Calculated properties

We ran DFT-PBEsol on the neutral C interstitial in protactinium nitride (Fm3̄m) (in the protactinium-rich limit, using a cell of 32 atoms) and found that its energy of formation is 3.0 eV. We ran MACE-MPA-0 (machine-learned potential) on a neutral N monovacancy (next to 4 Al) in GaAl₂N₃ (Cmc2₁) (24-atom simulation cell, with respect to the elemental phases) and found that its energy of formation is 5.6 eV.